Computed values

GeO2 (Pbca), on the lattice of TiO2
functional: r2SCAN
strong optical absorption onset E_onset at 10 μm⁻¹: 3.949 eV
reflectivity at 589 nm: 14.33 %
optical constant n at 589 nm: 2.216
imaginary refractive index (589 nm): 0.061
optical constant n at 193 nm: 2.180
imaginary refractive index (193 nm): 0.708
measured: unstrained GeO2 (amorphous): refractive index = 1.607 (at 589 nm)

lithium barium bismuth oxide LiBa4Bi3O12 (Im-3m), same cell size and shape as LiBa4Ta3O12
functional: evGW@r2SCAN
strong optical absorption onset E_onset at 10 μm⁻¹: 4.173 eV
reflectivity at 589 nm: 12.95 %
optical constant n at 589 nm: 2.124
imaginary refractive index (589 nm): 0.000
optical constant n at 193 nm: 2.143
imaginary refractive index (193 nm): 0.457

2H-tungsten ditelluride (P63/mmc), -0.75% strain applied along the [11-20] axis
functional: HLE17
remark: doubtful
strong optical absorption onset E_onset at 10 μm⁻¹: 1.290 eV

strontium oxide (P63/mmc), under biaxial strain of +2% in the (11-20) plane
functional: DD-r2SCANH
strong optical absorption onset E_onset at 10 μm⁻¹: 5.878 eV
reflectivity at 589 nm: 8.406 %
optical constant n at 589 nm: 1.817
imaginary refractive index (589 nm): 0.000
optical constant n at 193 nm: 2.210
imaginary refractive index (193 nm): 0.297
measured: unstrained SrO (rock-salt, Fm-3m): refractive index = 1.88 (at 535 nm)

Mg3Cd5S7Te (Cm)
functional: PBEsol
strong optical absorption onset E_onset at 10 μm⁻¹: 3.065 eV
reflectivity at 589 nm: 20.95 %
optical constant n at 589 nm: 2.678
imaginary refractive index (589 nm): 0.147
optical constant n at 193 nm: 2.207
imaginary refractive index (193 nm): 1.782

TlSbF8 (Amm2)
functional: GW (G₀W₀@r2SCAN)
strong optical absorption onset E_onset at 10 μm⁻¹: 6.492 eV
reflectivity at 589 nm: 4.335 %
optical constant n at 589 nm: 1.526
imaginary refractive index (589 nm): 0.000
optical constant n at 193 nm: 1.733
imaginary refractive index (193 nm): 0.146

Pb3Te2Br2 (C2/m)
functional: rVV10
strong optical absorption onset E_onset at 10 μm⁻¹: 1.719 eV
reflectivity at 589 nm: 48.10 %
optical constant n at 589 nm: 4.713
imaginary refractive index (589 nm): 1.919
optical constant n at 193 nm: 1.116
imaginary refractive index (193 nm): 1.305

chalcopyrite silver aluminum selenide, -1.6% strain applied along the [110] axis
functional: r2SCAN0
strong optical absorption onset E_onset at 10 μm⁻¹: 4.524 eV
reflectivity at 589 nm: 16.43 %
optical constant n at 589 nm: 2.363
imaginary refractive index (589 nm): 0.000
optical constant n at 193 nm: 2.682
imaginary refractive index (193 nm): 1.366
measured: unstrained AgAlSe2 (chalcopyrite, I-42d): refractive index = 2.47

gallium hydride Ga5H9 (I4mm), under 2 GPa
functional: HSE06+D3
strong optical absorption onset E_onset at 10 μm⁻¹: 3.529 eV
reflectivity at 589 nm: 15.29 %
optical constant n at 589 nm: 2.284
imaginary refractive index (589 nm): 0.000
optical constant n at 193 nm: 1.825
imaginary refractive index (193 nm): 1.398

K6OSe2 (P-3m1)
functional: HSE06
strong optical absorption onset E_onset at 10 μm⁻¹: 3.859 eV
reflectivity at 589 nm: 10.16 %
optical constant n at 589 nm: 1.936
imaginary refractive index (589 nm): 0.000
optical constant n at 193 nm: 1.991
imaginary refractive index (193 nm): 1.516

BiCu2LaO2Se2 (Cmm2)
functional: HSE06
strong optical absorption onset E_onset at 10 μm⁻¹: 2.673 eV
reflectivity at 589 nm: 27.61 %
optical constant n at 589 nm: 3.211
imaginary refractive index (589 nm): 0.106
optical constant n at 193 nm: 2.875
imaginary refractive index (193 nm): 1.806

MgCdSe2 (Amm2), +1% biaxial strain in the (100) plane
functional: r2SCAN
strong optical absorption onset E_onset at 10 μm⁻¹: 3.210 eV
reflectivity at 589 nm: 19.40 %
optical constant n at 589 nm: 2.564
imaginary refractive index (589 nm): 0.145
optical constant n at 193 nm: 2.271
imaginary refractive index (193 nm): 1.439